First-principles data

Task: estimate the DFT-r2SCAN result for the V_{Pt}[0] defect (site 1 of 3) in Y-Rh-Pt compound Y₂RhPt₅ [Pbam] (32-atom cell).
Answer: density of states within about 0.4 eV of the Fermi level 0.739 states/eV per atom

Task: estimate the DFT-r2SCAN result for Zr substituting for La in LaAg3Zn2 [P63/mmc] (1 in 6).
Answer: density of states within about 0.4 eV of the Fermi level 0.444 states/eV per atom

Q: What does DFT-r2SCAN give for LiWF₆ (lithium tungsten fluoride) [Fm-3m]?
A: The density of states within about 0.4 eV of the Fermi level is 0.986 states/eV per atom.

Q: What does DFT-PBEsol give for the As_{Ni} defect in CuAl2-type NiTa₂ (1 in 8)?
A: The density of states within about 0.4 eV of the Fermi level is 0.859 states/eV per atom.

Task: estimate the HISS result for Ca2Ir4NiP3 [P-4m2].
Answer: density of states within about 0.4 eV of the Fermi level 0.394 states/eV per atom

Q: What does mBEEF give for pyrite-type iridium(IV) oxide?
A: The density of states within about 0.4 eV of the Fermi level is 0.620 states/eV per atom.

Task: estimate the r²SCAN+rVV10 result for the I_{Te} defect (next to 3 Mo) in MoSe₂Te₂Ti [P3m1] (25% I).
Answer: density of states within about 0.4 eV of the Fermi level 0.594 states/eV per atom

Q: What does vdW-DF-C09 give for the Ca-Ir-Al compound Ca₂Ir₂Al [Immm]?
A: The density of states within about 0.4 eV of the Fermi level is 0.482 states/eV per atom.

Task: estimate the DFT-PBEsol result for the Al_{B} defect in dinickel boride (Ni₂B) [I4/mcm] (25% Al) (remark: doubtful: the k-mesh, or the interpolation on it, may be too coarse).
Answer: density of states within about 0.4 eV of the Fermi level 0.668 states/eV per atom

Q: What does MS-B86bl give for RbLiHgF₆ (rubidium lithium mercury fluoride) [P312]?
A: The density of states within about 0.4 eV of the Fermi level is 0.607 states/eV per atom.

Q: What does DFT-PBEsol give for a neutral Cr-on-Pt antisite (site 2 of 4) in Nb2CrPt9 [P4/mmm] (24-atom cell)?
A: The density of states within about 0.4 eV of the Fermi level is 0.750 states/eV per atom, the spin polarisation near the Fermi level is 29.51 %, the net spin moment of the cell is 9.186 μB and the largest spin moment on one atom is 3.304 μB.

Task: estimate the DFT-r2SCAN result for the V-Ru-Zn compound VRu₂Zn [P4/mmm].
Answer: density of states within about 0.4 eV of the Fermi level 0.658 states/eV per atom

Q: What does DFT-HSE06 give for the Ga_{Al} defect (site 1 of 3) in Sr-Ca-Al compound Sr₄CaAl₉ [R-3m] (3.7% Ga)?
A: The density of states within about 0.4 eV of the Fermi level is 0.363 states/eV per atom.

Q: What does DFT-PBEsol give for the Y-Ni-Al compound YNi₂Al₂ [I4/mmm]?
A: The density of states within about 0.4 eV of the Fermi level is 0.728 states/eV per atom.

Q: What does r²SCAN+SOC give for the Zr-Zn-Pd-Ag compound Zr₄ZnPd₁₇Ag₂ [I4mm]?
A: The density of states within about 0.4 eV of the Fermi level is 0.343 states/eV per atom.

Task: estimate the HSE03 result for TaSnPt₂Se₈ (tantalum tin platinum selenide) [Pm].
Answer: density of states within about 0.4 eV of the Fermi level 0.210 states/eV per atom